We ran r²SCAN on a (110) slab of tetragonal CaZr2Ir2 (No. 139) and found that its γ_surf is 1.24 J/m². When a (111) slab of tetragonal Fe5Pd7 (No. 123) is calculated with GGA-PBEsol, the γ_surf is 2.16 J/m². When a (010) slab of orthorhombic CaZrO3 (No. 62) is calculated with r2SCAN+rVV10, the γ_surf is 1.49 J/m². We ran GGA-PBEsol on a (20-21) slab of NiAs-type VP and found that its γ_surf is 2.01 J/m².